First-principles data

According to N12, a monoclinic Rh2SrAs2(001) slab [P21/c, monoclinic] (16.7 Å film) (remark: doubtful: it includes the strain energy of another functional's geometry) has a surface energy of 0.91 J/m².

According to DFT (PBEsol), the (11-20) surface of MgLaCuP2 [P3m1] (4.1 Å film) has a surface energy of 0.94 J/m².

According to PET-OMat-S (machine-learned potential), a rhombohedral SnPdSe2(11-20) slab [R-3m, rhombohedral] (3.9 Å film) has a surface energy of 0.20 J/m².

According to HSE06 hybrid DFT, a rhombohedral Cd3Mg2SeTe4(11-20) slab [R3m, rhombohedral] (4.5 Å film) has a surface energy of 0.23 J/m².

According to WC, a tetragonal Li2RbF3(100) slab [I4/mmm, tetragonal] (5.8 Å film) (remark: doubtful: it includes the strain energy of another functional's geometry) has a surface energy of 0.40 J/m².

At the HSE06 hybrid DFT level, the (100) surface of Sn4PSe3 [I4/mmm] (5.8 Å film) (remark: doubtful: it includes the strain energy of another functional's geometry) shows a surface energy of 0.12 J/m².

At the HSE06 hybrid DFT level, a tetragonal Cu2Ag3(101) slab [P4/nmm, tetragonal] (5.6 Å film) (remark: doubtful: it includes the strain energy of another functional's geometry) shows a surface energy of 0.99 J/m².

At the r²SCAN+SOC level, a monoclinic SnCuBa(010) slab [C2/m, monoclinic] (8.7 Å film) shows a surface energy of 0.87 J/m².

According to PET-OMat-S (machine-learned potential), a hexagonal In2MgAs2(0001) slab [P63/mmc, hexagonal] (8.6 Å film) has a surface energy of 0.54 J/m².

At the optPBE-vdW level, a hexagonal Na6AsBi(11-20) slab [P-6m2, hexagonal] (7.9 Å film) (remark: doubtful: it includes the strain energy of another functional's geometry) shows a surface energy of 0.45 J/m².

According to HSE06 hybrid DFT, a ullmannite-type BiIrTe(001) slab (6.5 Å film) (remark: doubtful: it includes the strain energy of another functional's geometry) has a surface energy of 0.86 J/m².

At the mBEEF level, a rhombohedral CrRbSe2(11-20) slab [R-3m, rhombohedral] (3.8 Å film) (remark: doubtful: it includes the strain energy of another functional's geometry) shows a surface energy of 0.24 J/m².

According to DFT-LDA, a monoclinic Y2MgTe4(010) slab [C2/m, monoclinic] (10.6 Å film) (remark: doubtful: it includes the strain energy of another functional's geometry) has a surface energy of 0.62 J/m².

According to HSE12s, a monoclinic CuAg2Co2(001) slab [C2/m, monoclinic] (16.6 Å film) (remark: doubtful: it includes the strain energy of another functional's geometry) has a surface energy of 0.98 J/m².

At the HSE06 hybrid DFT level, a tetragonal Al3RhRu2(110) slab [P4/mmm, tetragonal] (6.3 Å film) (remark: doubtful: it includes the strain energy of another functional's geometry) shows a surface energy of 2.42 J/m².

According to HSEsol, a tetragonal Ir8BaP4(110) slab [I4/m, tetragonal] (7.3 Å film) (remark: doubtful: it includes the strain energy of another functional's geometry) has a surface energy of 2.19 J/m².

According to HSE06 hybrid DFT, a monoclinic ordered In0.4Al0.6As(010) slab [Cm, monoclinic] (4.1 Å film) has a surface energy of 0.54 J/m².

At the r²SCAN+rVV10 level, a rhombohedral Co3Hf2Sc2(10-11) slab [R-3m, rhombohedral] (11.2 Å film) shows a surface energy of 2.10 J/m².

According to r2SCAN meta-GGA, the (100) surface of BeCdSe2 [Pmn21] (9.7 Å film) has a surface energy of 0.33 J/m².

According to PET-OMat-S (machine-learned potential), the (110) surface of Sc2NiGa [P4/mmm] (9.1 Å film) has a surface energy of 1.19 J/m².

At the vdW-DF2 level, the (11-20) surface of PtPd2Au [C2/m] (6.9 Å film) (remark: doubtful: it includes the strain energy of another functional's geometry) shows a surface energy of 1.13 J/m².

At the DFT (PBEsol) level, the (001) facet of orthorhombic scandium(III) selenide (Sc2Se3) [Fddd, orthorhombic] (11.4 Å film) shows a surface energy of 0.49 J/m².

At the DFT (PBEsol) level, an orthorhombic Cu6Ag(010) slab [Immm, orthorhombic] (3.5 Å film) shows a surface energy of 1.70 J/m².

At the PET-MAD-S 1.6 (machine-learned potential) level, a rhombohedral Ra2AsI(11-20) slab [R-3m, rhombohedral] (7.4 Å film) shows a surface energy of 0.53 J/m².

At the DFT (PBEsol) level, a tetragonal MoTi4(100) slab [I4/m, tetragonal] (7.2 Å film) shows a surface energy of 2.43 J/m².

According to HSE06 hybrid DFT, a tetragonal AlFe2(110) slab [I41/amd, tetragonal] (7.6 Å film) (remark: doubtful: it includes the strain energy of another functional's geometry) has a surface energy of 2.04 J/m².

According to r2SCAN meta-GGA, an orthorhombic CuGe2As3(010) slab [Imm2, orthorhombic] (5.9 Å film) has a surface energy of 0.68 J/m².

According to DFT-LDA, a cubic AlGaGe(110) slab [F-43m, cubic] (6.6 Å film) (remark: doubtful: it includes the strain energy of another functional's geometry) has a surface energy of 0.83 J/m².

At the BEEF-vdW level, the (100) surface of Ti2Ni [I4/mcm] (11.9 Å film) (remark: doubtful: it includes the strain energy of another functional's geometry) shows a surface energy of 2.08 J/m².

According to r2SCAN meta-GGA, a tetragonal Rh5Fe4Mg(110) slab [P4/mmm, tetragonal] (8.4 Å film) has a surface energy of 2.08 J/m².

According to r²SCAN+D3(BJ)-ATM, a tetragonal CuPtMg4(100) slab [I422, tetragonal] (9.6 Å film) has a surface energy of 1.41 J/m².

At the r2SCAN meta-GGA level, a hexagonal Al3ZnMg3Ge2(10-10) slab [P-62m, hexagonal] (11.7 Å film) shows a surface energy of 0.78 J/m².